crystal; symmetry; case; theory; remark; result
alpha-quartz silicon(IV) oxide; P3_221, No. 154; Ga-P pair (Ga_Si–P_Si), charge 0; r²SCAN; -; "Si Bader charge (one atom, 4.1 Å from the defect center) 3.25 e; Si Bader charge (one atom, 4.5 Å from the defect center) 3.26 e"
p(2×2) asymmetric-dimer reconstruction of clean Si(100); -; "Si atom (in C3H9OSi; bonded to O and 3 C) of reacted SiMe3(OMe) (split into C3H9OSi (on Si) and CH3 (on Si)), coverage 0.85 per nm²"; r2SCAN on r2SCAN+rVV10 geometries; other products may be lower; "ground-state Bader charge of Si 2.91 e; atoms-in-molecules (AIM) charge on Si with the core vacancy present and its charge counted 2.17 e; screening electrons gained by the adsorbate with the core hole (Bader count, which overstates charge transfer) 0.15"
beta-Si3N4; P63/m; As on N's site, charge +2, on the N site with 3 Si at 1.73 Å, atom: Si with 3 N at 1.69 to 1.70 Å and 1 As at 2.24 Å, 2.2 Å from the defect; r²SCAN; -; "ground-state Bader charge of Si 2.96 e; shift in the QTAIM atomic charge of Si from its value in the defect-free crystal -0.12 e"